Simulation summary

When Zn substituting for Si (next to 1 Mo, 5 Pt and 2 Si) in MoPt2Si3 (space group Pmc21) (1 in 12) is calculated with DFT-PBE, the DOS near E_F (about ±0.4 eV) is 0.219 states/eV per atom.

When a F substitutional on O (site 4 of 4) in Fe1 Li1 O3 Sr1 (space group P2/m, monoclinic) (8.33% F-doped) is calculated with DFT-PBEsol, the DOS near E_F (about ±0.4 eV) is 0.298 states/eV per atom, the spin polarisation in the vicinity of the Fermi level is -92.08 %, the total magnetic moment per cell is 11 Bohr magnetons and the maximum spin magnetic moment on a single atom is 2.408 Bohr magnetons.

When a Bi substitutional on Mo (site 2 of 2) in Mo2 Re1 S8 W1 (space group Pmm2, orthorhombic) (site fraction 1/4) is calculated with PBE+D3(BJ), the DOS near E_F (about ±0.4 eV) is 0.413 states/eV per atom.

When a C substitutional on N (site 3 of 3) in Hf3 N5 Zr2 (space group Immm, orthorhombic) (10% C-doped) is calculated with rev-vdW-DF2 (remark: doubtful: the k-mesh, or the interpolation on it, may be too coarse), the DOS near E_F (about ±0.4 eV) is 0.279 states/eV per atom.

We ran BLYP on a neutral Zr-on-Ti antisite defect in N2 Ti1 Zr1 (space group R-3m, rhombohedral) (supercell size: 28 atoms) and found that its DOS near E_F (about ±0.4 eV) is 0.400 states/eV per atom.

When a neutral Ti-on-P antisite in TiAgZn3P4 (space group P-43m) (36-atom cell) is calculated with DFT-r2SCAN, the DOS near E_F (about ±0.4 eV) is 0.154 states/eV per atom.

We ran DFT-r2SCAN on Pb substituting for In (site 1 of 2) in In2Al2AsSb3 (space group R3m) (1 in 8) and found that its DOS near E_F (about ±0.4 eV) is 0.106 states/eV per atom.

When a neutral vacant Hf site (next to 3 C and 3 N) in C2 Hf3 N4 Ti3 (space group Cm, monoclinic) (supercell size: 36 atoms) is calculated with DFT-r2SCAN, the DOS near E_F (about ±0.4 eV) is 0.236 states/eV per atom.